DFT results

Within r²SCAN+rVV10, CsAu3 (01-18) (space group R-3m, rhombohedral) is found to have an E_surf of 0.57 J/m^2.
LiNO3 (01-18) (space group R-3c, rhombohedral) was studied in r²SCAN, where its E_surf equals 0.30 J/m^2.
ordered Ba0.5Sr0.5VO3 (11-24) (space group P63/mmc, hexagonal) was studied in r²SCAN, where its E_surf equals 0.87 J/m^2.
Na2PrAsSeS3 (001) (space group P21, monoclinic) was studied in r²SCAN+rVV10, where its E_surf equals 0.47 J/m^2.
ordered Sn2SiTe0.25Se1.25S2.5 (10-1) (space group P1, triclinic) was studied in r²SCAN+rVV10, where its E_surf equals 0.20 J/m^2.
Within r²SCAN, HfTi2Nb6Mo (0001) (space group R-3m, rhombohedral) is found to have an E_surf of 2.25 J/m^2.
Within r²SCAN, PbW2Re2O12 (131) (space group Fmmm, orthorhombic) is found to have an E_surf of 0.95 J/m^2.
Si3C2S2 (001) (space group P-4m2, tetragonal) was studied in r²SCAN+D4, where its E_surf equals 0.14 J/m^2.
The (010) surface of TmPdSn (space group Pnma) was studied in r²SCAN, where its E_surf equals 1.21 J/m^2.
WC-type ZrTe (10-10) was studied in r²SCAN, where its E_surf equals 1.29 J/m^2.
Within r²SCAN+rVV10, the (112) surface of Sr4PdH3O3 (space group I4mm) is found to have an E_surf of 0.80 J/m^2.
Within r²SCAN, NaAl(CN2)2 (001) (space group Pnnm, orthorhombic) is found to have an E_surf of 0.35 J/m^2.
Within PBEsol, YZr2N3 (01-16) (space group P-3m1, trigonal) is found to have an E_surf of 1.37 J/m^2.
half-Heusler HfIrBi (331) was studied in r²SCAN+rVV10, where its E_surf equals 1.91 J/m^2.
The (100) surface of Hf2O (space group Pnnm) was studied in r²SCAN, where its E_surf equals 1.91 J/m^2.
Within r²SCAN, AlGe2As (142) (space group Pmn21, orthorhombic) (remark: may be polar) is found to have an E_surf of 1.01 J/m^2.
Within r²SCAN, MnFeN2 (112) (space group P-4m2, tetragonal) is found to have an E_surf of 1.57 J/m^2.
As5Te4 (10-11) (space group P-3m1, trigonal) was studied in r²SCAN+rVV10, where its E_surf equals 0.33 J/m^2.
InSb (601) (space group Pbam, orthorhombic) was studied in r²SCAN+rVV10, where its E_surf equals 0.47 J/m^2.
Within r²SCAN, SrNiH3 (0001) (space group P63/mmc, hexagonal) (NSP calculation) is found to have an E_surf of 0.83 J/m^2.
Within r²SCAN+rVV10, the (100) surface of RaTe (space group Fm-3m) is found to have an E_surf of 0.36 J/m^2.
Within r²SCAN, ScTi2Ru3 (111) (space group P4/mmm, tetragonal) is found to have an E_surf of 2.74 J/m^2.
Within PBEsol, Cs6ZnTl6Sn6 (10-11) (space group R-3, rhombohedral) is found to have an E_surf of 0.05 J/m^2.
Within LDA, PtSbSe (100) (space group P213, cubic) is found to have an E_surf of 0.61 J/m^2.